Simulation summary

1. Co-Rh-Pd compound Co$_2$Rh$_3$Pd in Cmcm: DFT (r2SCAN) first-neighbor distance r(Co–Rh) 2.54 Å, first-neighbor distance r(Co–Pd) 2.65 Å
2. rubidium mercury selenide Rb$_2$HgSe$_2$ in Ibam: r²SCAN+rVV10 first-neighbor distance r(Hg–Se) 2.71 Å, first-neighbor distance r(Rb–Se) 3.45 Å
3. Y-Ag-Au compound Y$_4$Ag$_3$Au$_2$ in P$\bar{3}$m1: DFT (r2SCAN) NN Ag–Ag separation 2.85 Å, first-neighbor distance r(Y–Au) 2.94 Å, first-neighbor distance r(Y–Ag) 3.07 Å
4. Co-Pd compound Co$_2$Pd in Fd$\bar{3}$m: DFT (r2SCAN) NN Co–Co separation 2.36 Å, first-neighbor distance r(Co–Pd) 2.77 Å
5. BGe$_3$Zr$_5$ in P6$_3$/mcm: DFT (r2SCAN) first-neighbor distance r(Zr–B) 2.42 Å, first-neighbor distance r(Zr–Ge) 2.81 Å, NN Zr–Zr separation 2.83 Å
6. SrAg2TeSe4 in Imma: r²SCAN+rVV10 first-neighbor distance r(Ag–Se) 2.76 Å, first-neighbor distance r(Te–Se) 2.83 Å, first-neighbor distance r(Sr–Se) 3.01 Å
7. calcium zinc germanide Ca$_2$Zn$_3$Ge in Pmc2$_1$: DFT (r2SCAN) NN Zn–Zn separation 2.56 Å, first-neighbor distance r(Zn–Ge) 2.59 Å, first-neighbor distance r(Ca–Ge) 3.05 Å, first-neighbor distance r(Ca–Zn) 3.06 Å
8. Ni5Cu in P4/mmm: DFT (r2SCAN) NN Ni–Ni separation 2.44 Å, NN Cu–Cu separation 2.47 Å
9. dysprosium cobalt silicide DyCoSi$_2$ in Cmcm: DFT (r2SCAN) first-neighbor distance r(Co–Si) 2.20 Å, first-neighbor distance r(Dy–Si) 3.01 Å
10. barium gold fluoride BaAuF$_6$ in C2/m: DFT (r2SCAN) first-neighbor distance r(Au–F) 1.92 Å, first-neighbor distance r(Ba–F) 2.60 Å
11. Cu5Au2Zn2 in C2: DFT (r2SCAN) NN Cu–Cu separation 2.53 Å, first-neighbor distance r(Cu–Zn) 2.58 Å, first-neighbor distance r(Cu–Au) 2.60 Å, first-neighbor distance r(Au–Zn) 2.62 Å
12. niobium carbide Nb$_3$C$_2$ in R$\bar{3}$c: DFT (r2SCAN) first-neighbor distance r(Nb–C) 2.17 Å